Calculated properties

[GW (G₀W₀@PBEsol)] In5Ga3Se7S [P3m1], +2.4% biaxial strain in the (0001) plane (remark: doubtful: a single step from semilocal orbitals may not be sound here): calculated direct band gap = 0.650 eV